With HSE06, we obtain for Si on C's site near the interface of nitrided SiO2 on the polar faces of 4H-SiC (3.1 Å into the 4H-SiC from interface 2, the C face, (000-1), of 4H-SiC against nitrided SiO2, at a site bonded to 4 Si) (remark: one site in one model; a metastable level; not converged with the cell's size; a broken-symmetry spin state; this method missed its lab check) a fixed-geometry +2 → +1 level above the valence-band edge of 4H-SiC of 0.63 eV, an ionic relaxation energy in charge state +1 after a vertical transition from charge state +2 of 0.46 eV, a fixed-geometry +1 → +2 level above the valence-band edge of 4H-SiC of -0.08 eV, an ionic relaxation energy in charge state +2 after a vertical transition from charge state +1 of 0.24 eV and a 1D configuration coordinate offset ΔQ, charge states +2/+1 of 1.3 amu^½ Å.